Sr2Hf3N5 [R-3m, #166] / r²SCAN / bulk elastic modulus 184 GPa
Ca2P2O7·H2O [P21/c] / r²SCAN / bulk elastic modulus 45 GPa
ReAlSi [P4/nmm, #129] / r²SCAN / bulk elastic modulus 223 GPa
BaSr3Ti2Ge2O12 [P4/mmm, #123] / r²SCAN / bulk elastic modulus 187 GPa
PtAlSi [F-43m] / r²SCAN / bulk elastic modulus 165 GPa
TiRh3Ga2 [P-3m1] / r²SCAN / bulk elastic modulus 213 GPa
CuNi2Te2 [Pmm2, #25] / r2SCAN+rVV10 / bulk elastic modulus 93 GPa
KTi2O2N [P-3m1, #164] / r²SCAN / bulk elastic modulus 167 GPa
KTa2W2N5 [P-6m2, #187] / GGA-PBEsol / bulk elastic modulus 260 GPa
KAlTe2 [I4/mcm, #140] / r2SCAN+rVV10 / bulk elastic modulus 24 GPa
CsRh3O6 [Cm, #8] / r²SCAN / bulk elastic modulus 60 GPa
LiAcMgN2 [P2/m, #10] / r²SCAN / bulk elastic modulus 101 GPa